Computed values

Cd3S4Zn in R3m, (11-20) surface plane, 6.0 Å thick film
functional: BEEF-vdW
remark: doubtful: it includes the strain energy of another functional's geometry
surface formation energy: 0.4 J m-2

GeOSc in P4/nmm, (100) surface plane, 5.5 Å thick film
functional: HSE06
remark: doubtful: it includes the strain energy of another functional's geometry
surface formation energy: 1.1 J m-2

Ba2CdAsBi in Cmc21, (110) surface, 9.1 Å film
functional: HSE06
surface formation energy: 0.6 J m-2

AlMg2Pd in P63/mmc, (0001) surface plane, 12.9 Å thick film
functional: rev-vdW-DF2
remark: doubtful: it includes the strain energy of another functional's geometry
surface formation energy: 0.9 J m-2

In4LaRu in Pmma, (001) surface plane, 22.2 Å thick film
functional: r2SCAN+SOC
remark: doubtful: it includes the strain energy of another functional's geometry
surface formation energy: 1.0 J m-2

PbHfO3 (lead hafnium oxide) in R-3, (10-11) surface plane, 13.9 Å thick film
functional: BLYP
remark: doubtful: it includes the strain energy of another functional's geometry
surface formation energy: 0.7 J m-2

Ag4Cu in C2/c, (001) surface, 4.6 Å film
functional: PET-OMat-S (machine-learned potential)
surface formation energy: 0.8 J m-2

AuCuGa2La in P4/nmm, (110) surface plane, 4.3 Å thick film
functional: HSE06
remark: doubtful: it includes the strain energy of another functional's geometry
surface formation energy: 1.1 J m-2

BeTe2Zn in Cm, (010) surface plane, 6.2 Å thick film
functional: HISS
remark: doubtful: it includes the strain energy of another functional's geometry
surface formation energy: 0.4 J m-2

BiCaIO2 in I4mm, (100) surface plane, 8.0 Å thick film
functional: HISS+SOC
remark: doubtful: it includes the strain energy of another functional's geometry
surface formation energy: 0.5 J m-2

Ag2InZr in Fm-3m, (110) surface plane, 4.7 Å thick film
functional: PBEsol
surface formation energy: 1.2 J m-2

BaSI in C2/m, (010) surface, 9.5 Å film
functional: HSEsol+SOC
remark: doubtful: it includes the strain energy of another functional's geometry
surface formation energy: 0.3 J m-2

Li2RaSnSe4 in I-42m, (100) surface, 7.1 Å film
functional: HSE06
surface formation energy: 0.3 J m-2

AgSe4Te in P2/c, (110) surface plane, 4.0 Å thick film
functional: PET-OMAD-S (machine-learned potential)
surface formation energy: 0.1 J m-2

HNZr in F-43m, (110) surface plane, 7.0 Å thick film
functional: PET-MAD-S 1.6 (machine-learned potential)
surface formation energy: 1.5 J m-2

orthorhombic dichromium boride, (010) surface plane, 3.6 Å thick film
functional: PBEsol
surface formation energy: 3.8 J m-2